DFT results

formula, space group, theory, result
hexagonal Ti3N(21-31) surface, P6322, DFT (r2SCAN), surface energy 2.49 J/m2
orthorhombic TlErZnS3, Cmcm, r2SCAN+rVV10, formation energy -1.44 eV/atom